Au6NiTa in P4/mmm was studied in DFT (PBEsol), where its heat of formation equals 0.1 eV/atom.
Within r2SCAN+rVV10, GePb4Se3Te2 in R-3m is found to have an atomic volume of 29 Å³/atom.